Relaxed structures from a DFT study of Ga on Si's site at the perfect 60° dislocation in Si (Fd-3m)

They can include metastable forms and reference structures, such as a clean host or a free molecule. Learned potentials proposed many of the starting structures, and made any amorphous part.

The defect in the dipole's cell (GaSi575, charge -1), relaxed in r2SCAN:
576
Lattice="18.2425 -18.9558 -1.0481 21.6862 18.9558 0.6063 0 0 15.3992" pbc="T T T"
Si 23.816 -0.42 -0.178
Si 25.944 0.434 -0.186
Si 17.627 -2.762 -0.06
Si 19.822 -16.2 0.007
Si 22.108 -15.402 0.02
Si 15.478 -3.599 0.007
Si 22.101 -3.57 -0.032
Si 24.306 -2.753 -0.01
Si 15.479 -15.434 0.063
Si 15.633 -13.083 0.132
Si 22.273 -13.034 0.07
Si 17.838 -12.252 0.086
Si 24.547 -12.27 0.111
Si 17.886 -9.894 0.105
Si 24.594 -9.876 0.108
Si 20.097 -9.09 0.081
Si 13.498 -6.836 0.143
Si 20.045 -6.728 0.051
Si 26.842 -6.648 0.124
Si 15.64 -5.952 0.086
Si 22.255 -5.933 0.05
Si 29.093 -3.302 0.143
Si 11.299 -3.179 0.142
Si 13.535 -9.155 0.173
Si 26.85 -9.074 0.168
Si 29.095 -5.755 0.187
Si 11.336 -9.889 0.338
Si 10.893 -0.931 0.331
Si 31.536 -2.632 0.351
Si 32.23 -0.325 0.448
Si 9.127 -6.143 0.48
Si 38.794 -0.425 0.508
Si 34.503 0.397 0.514
Si 6.912 -6.786 0.602
Si 9.144 -3.857 0.585
Si 34.946 2.732 0.724
Si 4.99 -2.747 0.754
Si 30.768 3.823 0.899
Si 33.011 6.759 0.876
Si 5.435 -0.412 0.967
Si 7.71 0.309 1.037
Si 1.144 0.413 0.971
Si 30.796 6.112 0.99
Si 8.401 2.619 1.132
Si 28.595 9.864 1.135
Si 29.048 0.922 1.159
Si 28.613 3.155 1.35
Si 10.843 3.289 1.342
Si 10.842 5.743 1.296
Si 26.442 6.831 1.327
Si 13.088 9.061 1.315
Si 26.391 9.143 1.316
Si 24.302 13.069 1.347
Si 17.679 5.911 1.433
Si 24.307 5.927 1.391
Si 13.095 6.635 1.36
Si 19.892 6.707 1.431
Si 19.839 9.07 1.4
Si 15.344 9.862 1.374
Si 22.051 9.875 1.375
Si 22.096 12.235 1.394
Si 15.39 12.257 1.371
Si 17.664 13.02 1.411
Si 24.456 15.42 1.416
Si 15.624 2.725 1.496
Si 17.832 3.545 1.516
Si 24.457 3.57 1.467
Si 17.829 15.389 1.46
Si 20.116 16.188 1.473
Si 22.307 2.749 1.552
Si 13.977 -0.459 1.675
Si 20.541 -0.414 1.73
Si 16.115 0.387 1.664
Si 22.717 0.405 1.736
Si 27.187 -0.292 1.753
Si 18.757 -15.4 1.943
Si 18.756 -3.57 1.882
Si 25.543 -3.501 1.945
Si 14.376 -2.81 1.926
Si 20.94 -2.763 1.871
Si 16.521 -16.238 1.966
Si 18.927 -13.04 2
Si 21.166 -12.239 1.996
Si 21.218 -9.872 2.006
Si 16.792 -9.1 2.036
Si 23.456 -9.082 2.023
Si 16.736 -6.747 2.012
Si 23.419 -6.703 1.987
Si 18.92 -5.931 1.968
Si 25.653 -5.885 2.025
Si 12.364 -3.909 2.046
Si 27.782 -2.606 2.003
Si 14.571 -12.266 2.065
Si 14.609 -9.929 2.094
Si 27.974 -9.921 2.112
Si 30.229 -6.618 2.137
Si 12.433 -6.192 2.121
Si 32.519 -5.88 2.245
Si 10.233 -9.168 2.301
Si 32.638 -3.494 2.282
Si 34.986 -2.761 2.346
Si 31.166 0.7 2.272
Si 10.228 -6.867 2.364
Si 35.501 -0.43 2.435
Si 5.864 -5.963 2.55
Si 8.125 -2.951 2.546
Si 37.77 0.381 2.453
Si 5.938 -3.637 2.647
Si 33.955 3.606 2.67
Si 10.847 -0.899 2.776
Si 31.754 2.928 2.752
Si 34.051 5.938 2.77
Si 2.189 -0.397 2.896
Si 4.478 0.406 2.935
Si 8.569 -0.67 2.958
Si 4.954 2.743 2.992
Si 29.712 6.82 2.968
Si 29.694 9.124 3.031
Si 7.3 3.465 3.059
Si 7.42 5.856 3.093
Si 27.546 6.04 3.232
Si 9.709 6.599 3.197
Si 11.963 9.904 3.221
Si 25.305 9.946 3.229
Si 12.15 2.624 3.322
Si 14.287 5.877 3.306
Si 16.523 6.69 3.345
Si 23.198 6.722 3.312
Si 16.483 9.071 3.309
Si 23.138 9.079 3.294
Si 18.723 9.858 3.325
Si 18.773 12.227 3.334
Si 25.341 12.269 3.262
Si 21.014 13.028 3.329
Si 25.563 2.799 3.415
Si 14.397 3.493 3.385
Si 27.657 3.712 3.378
Si 21.011 5.915 3.363
Si 21.188 15.389 3.387
Si 23.432 16.221 3.369
Si 12.69 0.304 3.502
Si 18.989 2.747 3.466
Si 21.17 3.555 3.452
Si 17.223 -0.425 3.632
Si 19.386 0.4 3.625
Si 23.93 -0.388 3.684
Si 26.098 0.49 3.683
Si 22.111 -3.554 3.817
Si 17.635 -2.768 3.797
Si 24.326 -2.737 3.84
Si 19.824 -16.196 3.857
Si 15.47 -15.433 3.901
Si 22.106 -15.394 3.869
Si 22.272 -13.028 3.919
Si 17.839 -12.252 3.934
Si 20.1 -9.085 3.929
Si 20.05 -6.72 3.897
Si 15.638 -5.959 3.941
Si 22.263 -5.922 3.898
Si 15.488 -3.604 3.852
Si 11.221 -3 3.855
Si 15.629 -13.079 3.97
Si 24.546 -12.266 3.958
Si 17.888 -9.892 3.953
Si 24.593 -9.874 3.957
Si 26.849 -9.074 4.017
Si 13.511 -6.876 4.048
Si 26.84 -6.65 3.972
Si 29.09 -5.76 4.033
Si 29.08 -3.31 3.982
Si 13.54 -9.186 4.052
Si 11.334 -9.91 4.194
Si 31.507 -2.638 4.19
Si 32.067 -0.302 4.208
Si 9.135 -6.1 4.317
Si 34.408 0.407 4.326
Si 6.921 -6.76 4.442
Si 9.136 -3.801 4.409
Si 38.807 -0.431 4.364
Si 5.014 -2.747 4.62
Si 34.929 2.733 4.559
Si 33.011 6.736 4.732
Si 1.134 0.42 4.815
Si 30.799 3.776 4.76
Si 5.535 -0.422 4.857
Si 30.796 6.076 4.856
Si 7.88 0.288 4.975
Si 8.433 2.625 4.993
Si 28.599 9.887 4.98
Si 26.428 6.856 5.124
Si 26.392 9.167 5.125
Si 10.857 3.297 5.2
Si 10.848 5.748 5.15
Si 24.299 5.941 5.238
Si 13.099 6.636 5.211
Si 13.089 9.062 5.166
Si 15.345 9.86 5.225
Si 22.05 9.875 5.226
Si 22.097 12.237 5.246
Si 15.392 12.252 5.224
Si 24.306 13.07 5.211
Si 15.61 2.724 5.345
Si 28.713 2.983 5.335
Si 24.453 3.585 5.329
Si 17.675 5.907 5.285
Si 19.89 6.705 5.284
Si 19.837 9.07 5.252
Si 17.666 13.015 5.262
Si 17.834 15.381 5.311
Si 24.471 15.423 5.281
Si 20.116 16.184 5.321
Si 22.303 2.755 5.387
Si 17.824 3.539 5.369
Si 13.844 -0.504 5.498
Si 16.01 0.376 5.499
Si 20.554 -0.413 5.56
Si 22.718 0.411 5.553
Si 18.762 -3.571 5.734
Si 20.945 -2.761 5.721
Si 27.249 -0.315 5.681
Si 16.514 -16.234 5.809
Si 18.754 -15.402 5.792
Si 21.165 -12.241 5.847
Si 23.417 -6.704 5.837
Si 18.929 -5.93 5.819
Si 12.292 -3.741 5.809
Si 25.542 -3.505 5.799
Si 14.378 -2.813 5.764
Si 18.925 -13.042 5.85
Si 14.592 -12.278 5.92
Si 21.217 -9.872 5.856
Si 16.799 -9.097 5.886
Si 23.456 -9.084 5.873
Si 16.746 -6.742 5.862
Si 12.385 -6.066 5.937
Si 25.652 -5.888 5.877
Si 27.789 -2.634 5.861
Si 14.627 -9.952 5.953
Si 27.975 -9.916 5.962
Si 30.229 -6.612 5.986
Si 10.237 -9.149 6.142
Si 32.519 -5.87 6.09
Si 32.639 -3.479 6.123
Si 10.22 -6.846 6.204
Si 34.987 -2.756 6.188
Si 35.467 -0.419 6.246
Si 31.372 0.656 6.222
Si 37.755 0.385 6.285
Si 5.881 -5.96 6.405
Si 8.186 -2.952 6.418
Si 29.094 0.886 6.413
Si 5.982 -3.629 6.511
Si 34.001 3.62 6.529
Si 31.812 2.939 6.628
Si 34.071 5.947 6.627
Si 2.168 -0.39 6.727
Si 4.439 0.418 6.745
Si 4.952 2.749 6.835
Si 29.707 6.843 6.811
Si 8.77 -0.728 6.915
Si 7.3 3.48 6.9
Si 7.419 5.867 6.938
Si 29.698 9.144 6.873
Si 9.709 6.606 7.046
Si 27.577 3.895 7.136
Si 27.499 6.177 7.057
Si 23.143 9.082 7.145
Si 11.964 9.908 7.071
Si 25.327 9.911 7.084
Si 25.36 12.249 7.113
Si 12.15 2.592 7.18
Si 14.39 3.483 7.238
Si 14.283 5.869 7.158
Si 21.017 5.914 7.214
Si 16.518 6.686 7.196
Si 23.203 6.728 7.169
Si 16.48 9.066 7.159
Si 18.718 9.856 7.175
Si 18.769 12.224 7.185
Si 21.009 13.026 7.18
Si 21.18 15.387 7.236
Si 23.415 16.23 7.212
Si 18.997 2.748 7.313
Si 25.562 2.798 7.259
Si 21.182 3.553 7.303
Si 17.222 -0.419 7.447
Si 12.752 0.278 7.426
Si 23.826 -0.398 7.522
Si 19.399 0.4 7.455
Si 25.966 0.447 7.512
Si 17.627 -2.762 7.639
Si 19.823 -16.199 7.708
Si 22.109 -15.401 7.721
Si 22.261 -5.924 7.75
Si 15.478 -3.598 7.706
Si 22.108 -3.558 7.668
Si 24.316 -2.736 7.688
Si 15.488 -15.433 7.76
Si 15.637 -13.082 7.831
Si 22.274 -13.033 7.77
Si 17.842 -12.25 7.786
Si 24.548 -12.269 7.811
Si 17.89 -9.891 7.804
Si 24.595 -9.874 7.808
Si 20.101 -9.085 7.781
Si 13.499 -6.835 7.843
Si 20.049 -6.722 7.75
Si 26.844 -6.646 7.823
Si 15.64 -5.951 7.786
Si 29.095 -3.301 7.842
Si 11.298 -3.18 7.841
Si 13.538 -9.153 7.872
Si 26.851 -9.073 7.868
Si 29.097 -5.755 7.887
Si 11.338 -9.884 8.039
Si 31.539 -2.631 8.049
Si 10.893 -0.932 8.03
Si 32.23 -0.321 8.144
Si 9.127 -6.144 8.179
Si 38.796 -0.425 8.211
Si 34.506 0.397 8.212
Si 6.912 -6.786 8.301
Si 9.143 -3.858 8.285
Si 34.958 2.733 8.419
Si 4.99 -2.745 8.453
Si 30.795 3.839 8.59
Si 33.022 6.766 8.575
Si 5.435 -0.41 8.666
Si 7.71 0.31 8.736
Si 1.146 0.414 8.672
Si 30.807 6.125 8.699
Si 8.401 2.619 8.832
Si 28.596 9.863 8.839
Si 29.048 0.922 8.855
Si 28.636 3.171 9.037
Si 10.842 3.289 9.041
Si 10.842 5.743 8.996
Si 26.441 6.817 9.04
Si 13.088 9.061 9.015
Si 26.395 9.136 9.006
Si 24.299 13.074 9.043
Si 17.678 5.911 9.132
Si 24.298 5.936 9.097
Si 13.095 6.634 9.06
Si 19.89 6.708 9.131
Si 19.837 9.072 9.099
Si 15.344 9.861 9.074
Si 22.049 9.875 9.076
Si 22.096 12.236 9.093
Si 15.39 12.256 9.071
Si 17.665 13.02 9.112
Si 24.455 15.424 9.113
Si 15.62 2.724 9.194
Si 22.311 2.75 9.245
Si 17.826 3.545 9.213
Si 24.463 3.582 9.183
Si 17.83 15.389 9.161
Si 20.117 16.188 9.174
Si 13.976 -0.458 9.374
Si 20.542 -0.411 9.429
Si 16.114 0.387 9.363
Si 22.718 0.408 9.439
Si 27.187 -0.286 9.463
Si 18.756 -15.399 9.645
Si 18.758 -3.567 9.581
Si 25.545 -3.494 9.646
Si 14.376 -2.809 9.626
Si 20.942 -2.759 9.571
Si 16.52 -16.237 9.668
Si 18.928 -13.039 9.701
Si 21.167 -12.238 9.696
Si 21.219 -9.87 9.705
Si 16.795 -9.098 9.735
Si 23.457 -9.079 9.723
Si 16.738 -6.745 9.711
Si 23.421 -6.699 9.686
Si 18.922 -5.928 9.667
Si 25.655 -5.88 9.724
Si 12.364 -3.909 9.745
Si 27.786 -2.602 9.703
Si 14.575 -12.262 9.764
Si 14.611 -9.926 9.793
Si 27.975 -9.921 9.812
Si 30.229 -6.618 9.837
Si 12.434 -6.191 9.821
Si 32.519 -5.879 9.944
Si 10.234 -9.166 10.003
Si 32.638 -3.492 9.982
Si 34.986 -2.76 10.046
Si 31.173 0.716 9.965
Si 10.229 -6.866 10.064
Si 35.499 -0.428 10.136
Si 5.864 -5.962 10.249
Si 8.125 -2.951 10.245
Si 37.77 0.381 10.153
Si 5.938 -3.636 10.346
Si 31.77 2.939 10.45
Si 33.969 3.614 10.357
Si 10.847 -0.898 10.475
Si 34.056 5.944 10.472
Si 2.19 -0.397 10.597
Si 4.479 0.406 10.635
Si 8.569 -0.67 10.657
Si 4.954 2.743 10.693
Si 29.714 6.821 10.677
Si 29.695 9.125 10.735
Si 7.3 3.465 10.759
Si 7.42 5.856 10.793
Si 27.547 6.043 10.948
Si 9.709 6.599 10.897
Si 11.963 9.904 10.921
Si 25.304 9.949 10.918
Si 12.15 2.624 11.022
Si 14.287 5.877 11.006
Si 16.523 6.691 11.045
Si 23.196 6.723 11.025
Si 16.483 9.071 11.009
Si 23.138 9.079 10.993
Si 18.723 9.858 11.025
Si 18.773 12.227 11.034
Si 25.34 12.271 10.953
Si 21.014 13.028 11.029
Si 25.562 2.802 11.129
Si 14.397 3.494 11.084
Si 21.166 3.557 11.145
Si 27.658 3.714 11.073
Si 21.009 5.916 11.062
Si 21.189 15.389 11.087
Si 23.432 16.222 11.069
Si 12.691 0.305 11.202
Si 18.987 2.748 11.158
Si 17.223 -0.424 11.33
Si 19.386 0.401 11.324
Si 23.929 -0.386 11.388
Si 26.096 0.493 11.393
Si 22.111 -3.553 11.517
Si 17.635 -2.767 11.496
Si 24.326 -2.736 11.542
Si 19.822 -16.197 11.558
Si 15.462 -15.432 11.6
Si 22.104 -15.394 11.569
Si 22.272 -13.029 11.619
Si 17.838 -12.252 11.634
Si 20.1 -9.085 11.629
Si 20.05 -6.72 11.597
Si 15.64 -5.958 11.64
Si 22.263 -5.921 11.598
Si 15.489 -3.602 11.551
Si 11.222 -2.999 11.555
Si 15.628 -13.078 11.67
Si 24.545 -12.266 11.658
Si 17.888 -9.891 11.653
Si 24.593 -9.874 11.656
Si 26.849 -9.074 11.716
Si 13.512 -6.874 11.747
Si 26.839 -6.65 11.672
Si 29.089 -5.759 11.733
Si 29.078 -3.309 11.685
Si 13.542 -9.184 11.751
Si 11.337 -9.908 11.894
Si 31.504 -2.636 11.888
Si 32.056 -0.299 11.908
Si 9.136 -6.097 12.017
Si 34.4 0.411 12.023
Si 6.923 -6.758 12.141
Si 9.137 -3.799 12.109
Si 38.806 -0.431 12.064
Si 5.015 -2.748 12.32
Si 34.918 2.737 12.26
Si 33.008 6.738 12.434
Si 1.133 0.419 12.515
Si 30.81 3.768 12.45
Si 5.536 -0.423 12.557
Si 30.797 6.069 12.563
Si 7.88 0.288 12.674
Si 8.434 2.625 12.693
Si 28.598 9.889 12.683
Si 26.425 6.877 12.831
Si 26.386 9.18 12.814
Si 10.858 3.297 12.9
Si 10.848 5.748 12.85
Si 24.306 5.932 12.943
Si 13.099 6.636 12.911
Si 13.089 9.062 12.866
Si 15.346 9.86 12.925
Si 22.051 9.875 12.927
Si 22.098 12.236 12.945
Si 15.392 12.253 12.924
Si 24.308 13.065 12.908
Si 15.613 2.726 13.043
Si 28.736 2.98 13.001
Si 24.443 3.572 13.044
Si 17.676 5.908 12.984
Si 19.89 6.705 12.985
Si 19.839 9.07 12.952
Si 17.666 13.015 12.962
Si 17.833 15.382 13.011
Si 24.472 15.419 12.979
Si 20.116 16.184 13.022
Si 22.294 2.755 13.077
Si 17.828 3.54 13.067
Si 13.846 -0.501 13.197
Si 16.012 0.377 13.198
Si 20.553 -0.414 13.258
Si 22.716 0.411 13.256
Si 18.761 -3.573 13.434
Si 20.943 -2.763 13.421
Si 27.244 -0.313 13.39
Si 16.505 -16.233 13.509
Si 18.748 -15.403 13.492
Si 21.163 -12.242 13.546
Si 23.415 -6.707 13.537
Si 18.928 -5.932 13.518
Si 12.295 -3.735 13.509
Si 25.54 -3.509 13.5
Si 14.381 -2.809 13.463
Si 18.923 -13.043 13.55
Si 14.587 -12.28 13.621
Si 21.215 -9.874 13.556
Si 16.797 -9.098 13.586
Si 23.454 -9.086 13.573
Si 16.745 -6.743 13.561
Si 12.39 -6.059 13.637
Si 25.65 -5.891 13.577
Si 27.786 -2.632 13.562
Si 14.626 -9.953 13.653
Si 27.975 -9.916 13.661
Si 30.228 -6.612 13.685
Si 10.246 -9.136 13.842
Si 32.518 -5.869 13.789
Si 32.636 -3.477 13.822
Si 10.226 -6.836 13.904
Si 34.984 -2.754 13.887
Si 35.459 -0.417 13.944
Si 31.361 0.645 13.928
Si 37.749 0.385 13.983
Si 5.882 -5.96 14.105
Si 8.186 -2.951 14.118
Si 29.09 0.896 14.1
Si 5.982 -3.629 14.21
Si 33.986 3.617 14.234
Si 31.797 2.931 14.334
Si 34.066 5.944 14.328
Si 2.168 -0.393 14.426
Si 4.439 0.417 14.445
Si 4.952 2.748 14.534
Si 29.702 6.861 14.509
Si 8.77 -0.727 14.615
Si 7.3 3.48 14.599
Si 7.419 5.866 14.637
Si 29.713 9.155 14.572
Si 27.501 6.219 14.749
Si 9.709 6.606 14.746
Ga 27.552 3.921 14.812
Si 23.145 9.08 14.844
Si 11.964 9.908 14.771
Si 25.328 9.911 14.784
Si 25.361 12.247 14.813
Si 12.153 2.593 14.881
Si 14.394 3.483 14.938
Si 14.284 5.869 14.858
Si 21.02 5.913 14.914
Si 16.519 6.686 14.896
Si 23.206 6.726 14.869
Si 16.481 9.066 14.859
Si 18.72 9.856 14.875
Si 18.77 12.224 14.885
Si 21.01 13.025 14.879
Si 21.181 15.386 14.936
Si 23.417 16.226 14.912
Si 18.999 2.748 15.013
Si 25.539 2.767 14.959
Si 21.184 3.552 15.002
Si 17.223 -0.419 15.147
Si 12.754 0.278 15.126
Si 19.399 0.399 15.155
